Relaxed structures from a DFT study of these cases:
- atomic N on the Si-terminated C49-TiSi2(021) surface; axes a < c < b, 1.2 N atoms/nm²
- subsurface interstitial N under the Si-terminated C49-TiSi2(021) surface; axes a < c < b, 1.2 N atoms/nm²
- inward diffusion of N at the Si-terminated C49-TiSi2(021) surface; axes a < c < b, 1.2 N atoms/nm²
- outward diffusion of N at the Si-terminated C49-TiSi2(021) surface; axes a < c < b, 1.2 N atoms/nm²
- the transition state for diffusion of N into the Si-terminated C49-TiSi2(021) surface; axes a < c < b, 1.2 N atoms/nm²

They can include metastable forms, forms that only their symmetry keeps from distorting, and reference structures, such as a clean host or a free molecule. Many lattices were held, and may come from another functional. Learned potentials proposed many of the starting structures, and made any amorphous part.

A slab (1 N, 48 Si and 24 Ti atoms), relaxed in rev-vdW-DF2 with the first 24 atoms held:
73
Lattice="9.3262 0 0 -3.2944 8.7249 0 0 0 25.3" pbc="T T F"
Si 5.663 0.383 5.5
Si 7.674 3.291 5.5
Si 0.358 6.2 5.5
Si 3.088 2.163 5.871
Si 5.099 5.072 5.871
Si -2.217 7.98 5.871
Ti 8.273 0.728 6.526
Ti 0.958 3.636 6.526
Ti 2.968 6.545 6.526
Ti 5.544 2.615 6.798
Ti -1.771 5.523 6.798
Ti 0.239 8.431 6.798
Si 1.403 1.179 7.454
Si 3.414 4.087 7.454
Si 5.425 6.996 7.454
Si 6.144 0.051 7.824
Si 8.154 2.959 7.824
Si 0.839 5.868 7.824
Si 4.296 1.328 8.66
Si 6.307 4.237 8.66
Si -1.009 7.145 8.66
Si 9.037 0.2 9.031
Si 1.721 3.109 9.031
Si 3.732 6.017 9.031
Ti 6.914 1.668 9.703
Ti -0.402 4.576 9.703
Ti 1.61 7.484 9.702
Ti 2.173 0.647 10.009
Ti 4.184 3.552 10.004
Ti 6.197 6.465 10.004
Si 0.046 2.117 10.634
Si 2.054 5.023 10.629
Si 4.069 7.938 10.629
Si 4.777 0.995 10.988
Si 6.787 3.904 10.99
Si -0.527 6.813 10.988
Si 4.952 5.173 11.848
Si 2.952 2.253 11.875
Si -2.349 8.076 11.875
Si 7.669 1.153 12.227
Si 0.347 4.051 12.227
Si 2.366 6.961 12.222
Ti 5.544 2.608 12.845
Ti -1.765 5.526 12.845
Ti 0.248 8.425 12.855
Ti 0.801 1.595 13.15
Ti 2.82 4.494 13.132
Ti 4.834 7.407 13.132
Si 5.998 0.155 13.813
Si 7.986 3.075 13.841
Si 0.689 5.967 13.813
Si 3.489 1.877 14.211
Si 5.467 4.817 14.169
Si -1.808 7.706 14.212
Si 8.95 0.261 15.005
Si 1.633 3.168 15.005
Si 3.605 6.104 14.987
Si 6.273 2.106 15.476
Si -1.038 5.021 15.475
Si 0.986 7.915 15.484
Ti 2.123 0.681 16.029
Ti 4.163 3.611 16.003
Ti 6.135 6.463 16.003
Ti -0.532 2.517 16.29
Ti 1.474 5.413 16.26
Ti 3.499 8.342 16.26
Si 4.674 1.043 17.025
Si -0.61 6.891 17.025
Si 6.713 3.958 17.155
Si 9.16 0.098 17.329
Si 1.86 3.029 17.329
N 5.307 4.924 17.437
Si 3.867 5.923 17.412

A slab (1 N, 48 Si and 24 Ti atoms), relaxed in rev-vdW-DF2 with the first 24 atoms held:
73
Lattice="9.3262 0 0 -3.2944 8.7249 0 0 0 25.3" pbc="T T F"
Si 5.663 0.383 5.5
Si 7.674 3.291 5.5
Si 0.358 6.2 5.5
Si 3.088 2.163 5.871
Si 5.099 5.072 5.871
Si -2.217 7.98 5.871
Ti 8.273 0.728 6.526
Ti 0.958 3.636 6.526
Ti 2.968 6.545 6.526
Ti 5.544 2.615 6.798
Ti -1.771 5.523 6.798
Ti 0.239 8.431 6.798
Si 1.403 1.179 7.454
Si 3.414 4.087 7.454
Si 5.425 6.996 7.454
Si 6.144 0.051 7.824
Si 8.154 2.959 7.824
Si 0.839 5.868 7.824
Si 4.296 1.328 8.66
Si 6.307 4.237 8.66
Si -1.009 7.145 8.66
Si 9.037 0.2 9.031
Si 1.721 3.109 9.031
Si 3.732 6.017 9.031
Ti 6.917 1.667 9.702
Ti -0.4 4.573 9.702
Ti 1.61 7.484 9.703
Ti 2.177 0.644 10.006
Ti 4.184 3.554 10.008
Ti 6.195 6.463 10.008
Si 0.05 2.115 10.632
Si 2.059 5.026 10.632
Si 4.068 7.931 10.632
Si 4.779 0.998 10.986
Si 6.787 3.904 10.985
Si -0.529 6.81 10.985
Si 2.952 2.256 11.868
Si 4.968 5.162 11.876
Si -2.352 8.075 11.868
Si 7.668 1.142 12.223
Si 0.357 4.056 12.223
Si 2.363 6.963 12.227
Ti 5.548 2.616 12.841
Ti -1.771 5.519 12.841
Ti 0.248 8.425 12.845
Ti 2.824 4.497 13.139
Ti 4.833 7.403 13.139
Ti 0.81 1.589 13.161
Si 5.99 0.156 13.817
Si 7.997 3.068 13.789
Si 0.685 5.974 13.817
Si 3.498 1.891 14.203
Si 5.491 4.8 14.226
Si -1.818 7.693 14.203
Si 8.927 0.238 14.996
Si 1.647 3.198 14.996
Si 3.626 6.09 14.996
Si 6.27 2.116 15.471
Si -1.049 5.02 15.471
Si 0.987 7.915 15.489
Ti 2.128 0.678 15.996
Ti 4.121 3.568 16.037
Ti 6.16 6.517 16.037
Ti -0.554 2.532 16.217
Ti 1.466 5.41 16.275
Ti 3.499 8.351 16.275
Si 4.699 1.065 17.03
Si 6.691 3.971 17.022
Si -0.62 6.86 17.03
Si 3.85 5.935 17.31
Si 9.128 0.161 17.427
Si 1.79 3.036 17.427
N 0.932 1.505 17.531

A slab (1 N, 48 Si and 24 Ti atoms), relaxed in rev-vdW-DF2 with the first 24 atoms held:
73
Lattice="9.3262 0 0 -3.2944 8.7249 0 0 0 25.3" pbc="T T F"
Si 5.663 0.383 5.5
Si 7.674 3.291 5.5
Si 0.358 6.2 5.5
Si 3.088 2.163 5.871
Si 5.099 5.072 5.871
Si -2.217 7.98 5.871
Ti 8.273 0.728 6.526
Ti 0.958 3.636 6.526
Ti 2.968 6.545 6.526
Ti 5.544 2.615 6.798
Ti -1.771 5.523 6.798
Ti 0.239 8.431 6.798
Si 1.403 1.179 7.454
Si 3.414 4.087 7.454
Si 5.425 6.996 7.454
Si 6.144 0.051 7.824
Si 8.154 2.959 7.824
Si 0.839 5.868 7.824
Si 4.296 1.328 8.66
Si 6.307 4.237 8.66
Si -1.009 7.145 8.66
Si 9.037 0.2 9.031
Si 1.721 3.109 9.031
Si 3.732 6.017 9.031
Ti 6.913 1.663 9.703
Ti -0.398 4.579 9.703
Ti 1.615 7.48 9.708
Ti 2.173 0.647 10.006
Ti 4.186 3.559 10.011
Ti 6.192 6.46 10.011
Si 0.046 2.118 10.622
Si 2.068 5.029 10.645
Si 4.068 7.922 10.645
Si 4.769 0.993 10.984
Si 6.783 3.907 10.978
Si -0.528 6.821 10.984
Si 2.947 2.27 11.862
Si 4.943 5.179 11.875
Si -2.366 8.075 11.862
Si 7.675 1.136 12.213
Si 0.364 4.052 12.213
Si 2.378 6.953 12.262
Ti 5.542 2.612 12.815
Ti -1.769 5.526 12.815
Ti 0.271 8.409 12.862
Ti 0.813 1.587 13.112
Ti 2.828 4.516 13.199
Ti 4.816 7.392 13.199
Si 6.004 0.184 13.81
Si 8 3.066 13.776
Si 0.665 5.951 13.81
Si 3.484 1.865 14.182
Si 5.497 4.796 14.184
Si -1.798 7.715 14.182
Si 9.01 0.301 14.993
Si 1.617 3.098 14.993
Si 3.692 6.044 15.309
Si 6.265 2.189 15.413
Si -1.119 4.999 15.413
Si 1.001 7.904 15.52
Ti 2.174 0.646 16.025
Ti 4.101 3.528 15.955
Ti 6.19 6.55 15.955
Ti -0.582 2.552 16.218
Ti 1.329 5.303 16.272
N 2.394 6.941 16.317
Ti 3.55 8.516 16.272
Si 4.719 1.18 17.009
Si -0.721 6.802 17.009
Si 6.648 4 17.077
Si 9.209 0.179 17.322
Si 1.801 2.954 17.322
Si 4.684 5.359 17.701

A slab (1 N, 48 Si and 24 Ti atoms), relaxed in rev-vdW-DF2 with the first 24 atoms held:
73
Lattice="9.3262 0 0 -3.2944 8.7249 0 0 0 25.3" pbc="T T F"
Si 5.663 0.383 5.5
Si 7.674 3.291 5.5
Si 0.358 6.2 5.5
Si 3.088 2.163 5.871
Si 5.099 5.072 5.871
Si -2.217 7.98 5.871
Ti 8.273 0.728 6.526
Ti 0.958 3.636 6.526
Ti 2.968 6.545 6.526
Ti 5.544 2.615 6.798
Ti -1.771 5.523 6.798
Ti 0.239 8.431 6.798
Si 1.403 1.179 7.454
Si 3.414 4.087 7.454
Si 5.425 6.996 7.454
Si 6.144 0.051 7.824
Si 8.154 2.959 7.824
Si 0.839 5.868 7.824
Si 4.296 1.328 8.66
Si 6.307 4.237 8.66
Si -1.009 7.145 8.66
Si 9.037 0.2 9.031
Si 1.721 3.109 9.031
Si 3.732 6.017 9.031
Ti 6.917 1.675 9.692
Ti -0.407 4.57 9.692
Ti 1.613 7.482 9.706
Ti 2.175 0.646 10.007
Ti 4.182 3.547 10.015
Ti 6.201 6.468 10.015
Si 0.043 2.119 10.631
Si 2.057 5.015 10.629
Si 4.077 7.937 10.629
Si 4.795 1.01 10.966
Si 6.786 3.905 11.004
Si -0.535 6.79 10.966
Si 2.955 2.215 11.928
Si 4.963 5.165 11.86
Si -2.312 8.086 11.928
Si 7.646 1.144 12.236
Si 0.346 4.076 12.236
Si 2.384 6.948 12.235
Ti 0.282 8.402 12.725
Ti 5.505 2.599 12.871
Ti -1.771 5.565 12.871
Ti 0.767 1.619 13.144
Ti 2.822 4.492 13.126
Ti 4.836 7.406 13.127
Si 6.02 0.128 13.814
Si 7.977 3.082 13.813
Si 0.723 5.956 13.814
Si 5.467 4.817 14.2
Si 3.424 1.763 14.294
Si -1.724 7.807 14.294
N -0.154 8.703 14.802
Si 8.972 0.27 15.036
Si 1.633 3.144 15.036
Si 3.603 6.105 14.974
Si 6.26 2.092 15.429
Si -1.03 5.038 15.429
Ti 4.119 3.579 15.992
Ti 6.148 6.516 15.992
Si 0.91 7.968 16.078
Ti -0.586 2.554 16.284
Ti 1.454 5.442 16.261
Ti 3.465 8.351 16.261
Ti 1.993 0.772 16.404
Si 6.653 3.997 16.981
Si 4.823 1.272 17.229
Si -0.771 6.672 17.229
Si 3.83 5.949 17.298
Si 9.025 0.148 17.39
Si 1.766 3.138 17.39

A slab (1 N, 48 Si and 24 Ti atoms), relaxed in rev-vdW-DF2 with the first 24 atoms held:
73
Lattice="9.3262 0 0 -3.2944 8.7249 0 0 0 25.3" pbc="T T F"
Si 5.663 0.383 5.5
Si 7.674 3.291 5.5
Si 0.358 6.2 5.5
Si 3.088 2.163 5.871
Si 5.099 5.072 5.871
Si -2.217 7.98 5.871
Ti 8.273 0.728 6.526
Ti 0.958 3.636 6.526
Ti 2.968 6.545 6.526
Ti 5.544 2.615 6.798
Ti -1.771 5.523 6.798
Ti 0.239 8.431 6.798
Si 1.403 1.179 7.454
Si 3.414 4.087 7.454
Si 5.425 6.996 7.454
Si 6.144 0.051 7.824
Si 8.154 2.959 7.824
Si 0.839 5.868 7.824
Si 4.296 1.328 8.66
Si 6.307 4.237 8.66
Si -1.009 7.145 8.66
Si 9.037 0.2 9.031
Si 1.721 3.109 9.031
Si 3.732 6.017 9.031
Ti 6.915 1.66 9.703
Ti -0.398 4.574 9.699
Ti 1.616 7.486 9.703
Ti 2.177 0.653 10.009
Ti 4.18 3.549 10.009
Ti 6.195 6.463 10.013
Si 0.045 2.119 10.638
Si 2.055 5.026 10.638
Si 4.067 7.934 10.638
Si 4.77 1 10.998
Si 6.783 3.882 10.975
Si -0.509 6.824 10.975
Si 4.941 5.147 11.846
Si -2.343 8.101 11.846
Si 2.951 2.258 11.891
Si 7.665 1.159 12.245
Si 0.361 4.049 12.235
Si 2.35 6.961 12.245
Ti -1.756 5.512 12.759
Ti 5.551 2.64 12.865
Ti 0.217 8.416 12.865
Ti 0.8 1.58 13.159
Ti 2.826 4.51 13.159
Ti 4.816 7.416 13.173
Si 5.981 0.163 13.824
Si 7.985 3.099 13.854
Si 0.648 5.976 13.853
Si 3.489 1.886 14.236
Si 5.476 4.784 14.274
N 6.378 6.336 14.303
Si -1.816 7.729 14.273
Si 8.889 0.354 15.046
Si 1.631 3.171 15.022
Si 3.536 6.1 15.047
Si 6.267 2.103 15.504
Si 0.973 7.936 15.504
Si -0.972 4.97 15.621
Ti 2.095 0.687 16.026
Ti 4.119 3.614 16.027
Ti -0.539 2.541 16.298
Ti 1.453 5.423 16.298
Ti 6.054 6.561 16.322
Ti 3.454 8.358 16.283
Si 6.642 3.983 17.035
Si -0.653 6.92 17.034
Si 4.656 1.078 17.065
Si 9.107 0.219 17.388
Si 1.848 3.021 17.353
Si 3.738 5.945 17.389

A slab (1 N, 48 Si and 24 Ti atoms), relaxed in rev-vdW-DF2 with the first 24 atoms held:
73
Lattice="9.3262 0 0 -3.2944 8.7249 0 0 0 25.3" pbc="T T F"
Si 5.663 0.383 5.5
Si 7.674 3.291 5.5
Si 0.358 6.2 5.5
Si 3.088 2.163 5.871
Si 5.099 5.072 5.871
Si -2.217 7.98 5.871
Ti 8.273 0.728 6.526
Ti 0.958 3.636 6.526
Ti 2.968 6.545 6.526
Ti 5.544 2.615 6.798
Ti -1.771 5.523 6.798
Ti 0.239 8.431 6.798
Si 1.403 1.179 7.454
Si 3.414 4.087 7.454
Si 5.425 6.996 7.454
Si 6.144 0.051 7.824
Si 8.154 2.959 7.824
Si 0.839 5.868 7.824
Si 4.296 1.328 8.66
Si 6.307 4.237 8.66
Si -1.009 7.145 8.66
Si 9.037 0.2 9.031
Si 1.721 3.109 9.031
Si 3.732 6.017 9.031
Ti 6.939 1.651 9.693
Ti -0.418 4.609 9.743
Ti 1.572 7.488 9.743
Ti 2.195 0.647 10.027
Ti 4.18 3.558 9.994
Ti 6.202 6.443 10.027
Si 0.048 2.132 10.627
Si 2.045 5.034 10.635
Si 4.054 7.927 10.627
Si 4.813 1.045 10.961
Si 6.755 3.853 10.961
Si -0.625 6.88 11.079
Si -2.627 8.263 11.688
Si 2.982 2.29 11.888
Si 4.942 5.126 11.888
Si 7.683 1.136 12.226
Si 0.35 4.01 12.229
Si 2.404 6.981 12.23
Ti 5.576 2.593 12.866
Ti -1.875 5.314 12.867
Ti 0.398 8.602 12.867
N -0.606 6.867 13.025
Ti 2.778 4.527 13.142
Ti 0.837 1.571 13.155
Ti 4.857 7.387 13.155
Si 6.059 0.158 13.874
Si 8.025 3.001 13.874
Si 0.739 5.937 13.869
Si -1.895 7.758 14.063
Si 3.512 1.965 14.252
Si 5.434 4.745 14.252
Si 8.888 0.303 15.018
Si 1.614 3.185 15.02
Si 3.622 6.09 15.021
Si -1.078 4.961 15.533
Si 1.01 7.981 15.532
Si 6.265 2.116 15.567
Ti 2.107 0.68 15.94
Ti 6.14 6.513 15.94
Ti 4.106 3.609 16.101
Ti -0.536 2.509 16.326
Ti 1.441 5.452 16.25
Ti 3.495 8.34 16.326
Si -0.686 6.922 16.959
Si 4.665 1.085 17.106
Si 6.665 3.978 17.106
Si 9.199 0.088 17.319
Si 1.831 3.033 17.341
Si 3.841 5.94 17.341

A slab (1 N, 48 Si and 24 Ti atoms), relaxed in rev-vdW-DF2 with the first 24 atoms held:
73
Lattice="9.3262 0 0 -3.2944 8.7249 0 0 0 25.3" pbc="T T F"
Si 5.663 0.383 5.5
Si 7.674 3.291 5.5
Si 0.358 6.2 5.5
Si 3.088 2.163 5.871
Si 5.099 5.072 5.871
Si -2.217 7.98 5.871
Ti 8.273 0.728 6.526
Ti 0.958 3.636 6.526
Ti 2.968 6.545 6.526
Ti 5.544 2.615 6.798
Ti -1.771 5.523 6.798
Ti 0.239 8.431 6.798
Si 1.403 1.179 7.454
Si 3.414 4.087 7.454
Si 5.425 6.996 7.454
Si 6.144 0.051 7.824
Si 8.154 2.959 7.824
Si 0.839 5.868 7.824
Si 4.296 1.328 8.66
Si 6.307 4.237 8.66
Si -1.009 7.145 8.66
Si 9.037 0.2 9.031
Si 1.721 3.109 9.031
Si 3.732 6.017 9.031
Ti 6.896 1.675 9.696
Ti -0.395 4.571 9.718
Ti 1.595 7.498 9.696
Ti 6.23 6.439 9.923
Ti 2.159 0.63 10.024
Ti 4.194 3.575 10.024
Si 0.037 2.113 10.645
Si 2.057 5.036 10.645
Si 4.001 7.98 10.608
Si 4.759 1.008 11.001
Si 6.821 3.842 10.995
Si -0.457 6.803 10.995
Si 2.944 2.263 11.901
Si 4.967 5.131 11.935
Si -2.319 8.082 11.935
N 6.04 6.571 11.976
Si 7.658 1.14 12.242
Si 0.368 4.044 12.248
Si 2.365 6.975 12.242
Ti 5.541 2.641 12.877
Ti -1.73 5.495 12.922
Ti 0.213 8.425 12.877
Ti 0.796 1.565 13.171
Ti 2.839 4.52 13.171
Ti 4.725 7.48 13.279
Si 5.948 0.186 13.853
Si 8.013 3.038 13.854
Si 0.715 5.973 13.854
Si 3.487 1.888 14.254
Si 5.553 4.711 14.375
Si -1.718 7.683 14.376
Si 1.634 3.169 15.037
Si 8.992 0.256 15.079
Si 3.664 6.039 15.079
Si 6.29 2.112 15.542
Si -1.011 4.997 15.524
Si 0.973 7.911 15.542
Ti 2.126 0.708 16.097
Ti 4.111 3.579 16.097
Ti 6.159 6.489 16.098
Ti -0.535 2.52 16.313
Ti 1.474 5.428 16.313
Ti 3.495 8.33 16.291
Si 4.701 1.048 17.079
Si 6.717 3.986 17.1
Si -0.63 6.851 17.1
Si 9.146 0.134 17.403
Si 1.818 3.043 17.366
Si 3.832 5.939 17.403

A slab (1 N, 48 Si and 24 Ti atoms), relaxed in rev-vdW-DF2 with the first 24 atoms held:
73
Lattice="9.3262 0 0 -3.2944 8.7249 0 0 0 25.3" pbc="T T F"
Si 5.663 0.383 5.5
Si 7.674 3.291 5.5
Si 0.358 6.2 5.5
Si 3.088 2.163 5.871
Si 5.099 5.072 5.871
Si -2.217 7.98 5.871
Ti 8.273 0.728 6.526
Ti 0.958 3.636 6.526
Ti 2.968 6.545 6.526
Ti 5.544 2.615 6.798
Ti -1.771 5.523 6.798
Ti 0.239 8.431 6.798
Si 1.403 1.179 7.454
Si 3.414 4.087 7.454
Si 5.425 6.996 7.454
Si 6.144 0.051 7.824
Si 8.154 2.959 7.824
Si 0.839 5.868 7.824
Si 4.296 1.328 8.66
Si 6.307 4.237 8.66
Si -1.009 7.145 8.66
Si 9.037 0.2 9.031
Si 1.721 3.109 9.031
Si 3.732 6.017 9.031
Ti 6.917 1.671 9.708
Ti -0.403 4.572 9.708
Ti 1.611 7.483 9.682
Ti 2.167 0.651 9.995
Ti 4.187 3.56 10.012
Ti 6.191 6.458 10.012
Si 2.027 4.996 10.622
Si 4.085 7.973 10.622
Si 0.036 2.124 10.667
Si 4.77 1.011 10.984
Si 6.809 3.889 11.007
Si -0.545 6.814 10.984
Si 2.937 2.291 11.872
Si 5.005 5.136 11.896
Si -2.39 8.077 11.871
Si 2.568 6.822 12.083
Si 7.624 1.101 12.267
Si 0.379 4.112 12.267
Ti 0.038 8.57 12.746
Ti 5.551 2.582 12.892
Ti -1.739 5.528 12.892
Ti 2.866 4.451 13.147
Ti 4.89 7.38 13.147
Ti 0.796 1.599 13.177
N 1.556 7.52 13.362
Si 8.016 3.055 13.839
Si 5.983 0.073 14.003
Si 0.761 6.01 14.003
Si 5.506 4.79 14.24
Si 3.49 1.875 14.255
Si -1.806 7.706 14.255
Si 8.928 0.253 15.043
Si 1.634 3.192 15.043
Si 3.64 6.08 15.027
Si 6.285 2.109 15.51
Si -1.037 5.009 15.51
Ti 2.086 0.707 16.056
Ti 4.146 3.597 16.053
Ti 6.142 6.484 16.053
Si 0.908 7.969 16.201
Ti -0.532 2.517 16.314
Ti 1.484 5.414 16.386
Ti 3.502 8.332 16.386
Si 6.694 3.969 17.074
Si 4.754 1.315 17.238
Si -0.835 6.722 17.238
Si 9.192 0.122 17.365
Si 1.849 2.991 17.365
Si 3.883 5.912 17.354

A slab (1 N, 48 Si and 24 Ti atoms), relaxed in rev-vdW-DF2 with the first 24 atoms held:
73
Lattice="9.3262 0 0 -3.2944 8.7249 0 0 0 25.3" pbc="T T F"
Si 5.663 0.383 5.5
Si 7.674 3.291 5.5
Si 0.358 6.2 5.5
Si 3.088 2.163 5.871
Si 5.099 5.072 5.871
Si -2.217 7.98 5.871
Ti 8.273 0.728 6.526
Ti 0.958 3.636 6.526
Ti 2.968 6.545 6.526
Ti 5.544 2.615 6.798
Ti -1.771 5.523 6.798
Ti 0.239 8.431 6.798
Si 1.403 1.179 7.454
Si 3.414 4.087 7.454
Si 5.425 6.996 7.454
Si 6.144 0.051 7.824
Si 8.154 2.959 7.824
Si 0.839 5.868 7.824
Si 4.296 1.328 8.66
Si 6.307 4.237 8.66
Si -1.009 7.145 8.66
Si 9.037 0.2 9.031
Si 1.721 3.109 9.031
Si 3.732 6.017 9.031
Ti 6.908 1.669 9.697
Ti -0.402 4.583 9.696
Ti 1.607 7.483 9.704
Ti 2.17 0.647 10.003
Ti 4.19 3.559 10.006
Ti 6.194 6.457 10.015
Si 0.037 2.12 10.616
Si 2.066 5.03 10.628
Si 4.068 7.929 10.638
Si 4.786 0.985 10.99
Si 6.783 3.907 10.993
Si -0.528 6.802 10.996
Si 2.971 2.263 11.839
Si 4.959 5.176 11.892
Si -2.356 8.059 11.864
Si 7.66 1.149 12.222
Si 0.391 4.069 12.2
Si 2.365 6.959 12.235
Ti 5.518 2.614 12.844
Ti 0.235 8.426 12.847
Ti -1.756 5.496 12.894
Ti 0.875 1.576 13.042
Ti 2.806 4.486 13.155
Ti 4.834 7.443 13.167
Si 8.066 3.029 13.743
Si 5.968 0.147 13.824
Si 0.676 5.971 13.825
Si 3.381 1.928 14.187
Si 5.506 4.811 14.233
Si -1.879 7.774 14.208
Si 8.869 0.571 15.043
Si 1.457 3.152 15.02
Si 3.628 6.087 14.996
N 7.843 2.128 15.303
Si 6.04 2.058 15.477
Si 0.924 7.926 15.47
Si -1.084 5.107 15.559
Ti 4.122 3.609 15.981
Ti 6.108 6.613 15.992
Ti 2.063 0.708 16.053
Ti 1.469 5.445 16.256
Ti 3.417 8.25 16.309
Ti -0.509 2.781 16.931
Si 4.674 0.95 17.149
Si 6.54 4.199 17.105
Si -0.627 6.922 17.075
Si 1.98 3.077 17.338
Si 3.868 5.909 17.327
Si 9.136 0.156 17.359

A slab (1 N, 48 Si and 24 Ti atoms), relaxed in rev-vdW-DF2 with the first 24 atoms held:
73
Lattice="9.3262 0 0 -3.2944 8.7249 0 0 0 25.3" pbc="T T F"
Si 5.663 0.383 5.5
Si 7.674 3.291 5.5
Si 0.358 6.2 5.5
Si 3.088 2.163 5.871
Si 5.099 5.072 5.871
Si -2.217 7.98 5.871
Ti 8.273 0.728 6.526
Ti 0.958 3.636 6.526
Ti 2.968 6.545 6.526
Ti 5.544 2.615 6.798
Ti -1.771 5.523 6.798
Ti 0.239 8.431 6.798
Si 1.403 1.179 7.454
Si 3.414 4.087 7.454
Si 5.425 6.996 7.454
Si 6.144 0.051 7.824
Si 8.154 2.959 7.824
Si 0.839 5.868 7.824
Si 4.296 1.328 8.66
Si 6.307 4.237 8.66
Si -1.009 7.145 8.66
Si 9.037 0.2 9.031
Si 1.721 3.109 9.031
Si 3.732 6.017 9.031
Ti 6.94 1.65 9.727
Ti -0.403 4.586 9.689
Ti 1.599 7.482 9.689
Ti 2.161 0.646 10.046
Ti 4.189 3.552 9.984
Ti 6.19 6.475 10.046
Si 0.065 2.156 10.611
Si 2.056 5.026 10.612
Si 4.037 7.903 10.611
Si 4.782 0.991 10.984
Si 6.794 3.901 10.984
Si -0.516 6.804 10.98
Si 3.008 2.289 11.866
Si 4.953 5.102 11.866
Si -2.328 8.057 12.011
Si 7.633 1.166 12.199
Si 0.324 4.126 12.209
Si 2.285 6.963 12.209
Ti -1.802 5.548 12.849
Ti 0.205 8.45 12.849
Ti 5.588 2.585 12.855
N 8.997 0.228 13.036
Ti 2.798 4.513 13.138
Ti 0.904 1.798 13.159
Ti 4.668 7.244 13.158
Si 5.943 0.137 13.834
Si 8.003 3.116 13.833
Si 0.675 5.981 13.859
Si 3.502 1.934 14.223
Si 5.46 4.766 14.223
Si -1.539 7.511 14.436
Si 9.046 0.193 14.947
Si 1.667 3.237 15.061
Si 3.593 6.022 15.061
Si 6.284 2.103 15.484
Si -1.044 4.997 15.54
Si 0.987 7.936 15.542
Ti 2.119 0.717 16.005
Ti 6.11 6.489 16.006
Ti 4.133 3.59 16.091
Ti -0.53 2.468 16.225
Ti 3.536 8.349 16.225
Ti 1.446 5.448 16.331
Si 4.704 1.073 17.064
Si 6.691 3.946 17.064
Si -0.68 6.916 17.072
Si 9.162 0.114 17.336
Si 1.813 3.032 17.367
Si 3.836 5.958 17.367

A slab (1 N, 48 Si and 24 Ti atoms), relaxed in rev-vdW-DF2 with the first 24 atoms held:
73
Lattice="9.3262 0 0 -3.2944 8.7249 0 0 0 25.3" pbc="T T F"
Si 5.663 0.383 5.5
Si 7.674 3.291 5.5
Si 0.358 6.2 5.5
Si 3.088 2.163 5.871
Si 5.099 5.072 5.871
Si -2.217 7.98 5.871
Ti 8.273 0.728 6.526
Ti 0.958 3.636 6.526
Ti 2.968 6.545 6.526
Ti 5.544 2.615 6.798
Ti -1.771 5.523 6.798
Ti 0.239 8.431 6.798
Si 1.403 1.179 7.454
Si 3.414 4.087 7.454
Si 5.425 6.996 7.454
Si 6.144 0.051 7.824
Si 8.154 2.959 7.824
Si 0.839 5.868 7.824
Si 4.296 1.328 8.66
Si 6.307 4.237 8.66
Si -1.009 7.145 8.66
Si 9.037 0.2 9.031
Si 1.721 3.109 9.031
Si 3.732 6.017 9.031
Ti 6.934 1.666 9.731
Ti -0.414 4.592 9.692
Ti 1.593 7.482 9.702
Ti 2.174 0.654 10.015
Ti 4.201 3.572 9.98
Ti 6.19 6.446 10.003
Si 0.054 2.136 10.617
Si 2.039 5.026 10.642
Si 4.065 7.879 10.622
Si 4.799 0.987 10.99
Si 6.787 3.901 11.01
Si -0.551 6.807 10.998
Si 3.052 2.319 11.834
Si -2.42 8.066 11.834
Si 4.944 5.142 11.876
Si 7.545 1.04 12.21
Si 0.331 4.086 12.228
Si 2.306 6.971 12.245
Ti 0.202 8.447 12.843
Ti 5.497 2.645 12.89
Ti -1.792 5.511 12.89
Ti 1.033 1.586 12.995
Ti 4.771 7.311 13.12
Ti 2.768 4.513 13.166
N 8.468 1.683 13.609
Si 5.934 0.186 13.856
Si 0.625 6.007 13.871
Si 3.433 1.956 14.226
Si 7.894 3.265 14.17
Si 5.408 4.844 14.244
Si -1.942 7.797 14.177
Si 8.811 0.456 14.9
Si 1.447 3.209 15.007
Si 3.542 6.133 15.022
Si 0.896 7.989 15.472
Si 6.174 2.209 15.619
Si -1.121 5.203 15.705
Ti 1.999 0.769 15.987
Ti 4.011 3.647 16.033
Ti 6.029 6.634 16.002
Ti 1.413 5.512 16.323
Ti 3.4 8.393 16.302
Ti -0.669 2.77 16.637
Si 4.571 1.102 17.084
Si 6.486 4.156 17.146
Si -0.655 7.096 17.141
Si 9.048 0.276 17.225
Si 1.797 3.109 17.336
Si 3.795 5.996 17.34

A slab (1 N, 48 Si and 24 Ti atoms), relaxed in rev-vdW-DF2 with the first 24 atoms held:
73
Lattice="9.3262 0 0 -3.2944 8.7249 0 0 0 25.3" pbc="T T F"
Si 5.663 0.383 5.5
Si 7.674 3.291 5.5
Si 0.358 6.2 5.5
Si 3.088 2.163 5.871
Si 5.099 5.072 5.871
Si -2.217 7.98 5.871
Ti 8.273 0.728 6.526
Ti 0.958 3.636 6.526
Ti 2.968 6.545 6.526
Ti 5.544 2.615 6.798
Ti -1.771 5.523 6.798
Ti 0.239 8.431 6.798
Si 1.403 1.179 7.454
Si 3.414 4.087 7.454
Si 5.425 6.996 7.454
Si 6.144 0.051 7.824
Si 8.154 2.959 7.824
Si 0.839 5.868 7.824
Si 4.296 1.328 8.66
Si 6.307 4.237 8.66
Si -1.009 7.145 8.66
Si 9.037 0.2 9.031
Si 1.721 3.109 9.031
Si 3.732 6.017 9.031
Ti 6.91 1.67 9.696
Ti -0.406 4.579 9.696
Ti 1.611 7.483 9.713
Ti 2.173 0.647 10.005
Ti 4.19 3.559 10.015
Ti 6.193 6.457 10.015
Si 0.037 2.124 10.607
Si 2.063 5.028 10.639
Si 4.067 7.927 10.639
Si 4.788 0.992 10.992
Si 6.767 3.918 10.991
Si -0.521 6.804 10.992
Si 2.983 2.261 11.871
Si 4.937 5.184 11.887
Si -2.345 8.044 11.871
Si 7.648 1.138 12.188
Si 0.353 4.076 12.188
Si 2.362 6.964 12.248
Ti 5.55 2.609 12.883
Ti -1.764 5.519 12.883
Ti 0.248 8.425 12.857
Ti 0.872 1.547 13.028
Ti 2.781 4.474 13.183
Ti 4.839 7.451 13.182
Si 5.986 0.168 13.84
Si 7.875 3.152 13.754
Si 0.673 5.974 13.84
Si 3.444 1.888 14.245
Si 5.46 4.822 14.227
Si -1.833 7.744 14.245
N -0.192 2.282 14.686
Si 8.969 0.389 15.04
Si 1.521 3.105 15.04
Si 3.604 6.105 15.012
Si 0.989 7.913 15.489
Si 6.2 2.127 15.562
Si -1.083 5.081 15.561
Ti 4.108 3.613 16.034
Ti 6.113 6.514 16.034
Ti 2.157 0.658 16.108
Ti 1.452 5.407 16.273
Ti 3.497 8.365 16.273
Ti -0.613 2.573 16.602
Si 6.586 4.045 17.043
Si 4.667 1.023 17.079
Si -0.592 6.906 17.079
Si 3.82 5.956 17.33
Si 9.157 0.126 17.359
Si 1.833 3.023 17.359
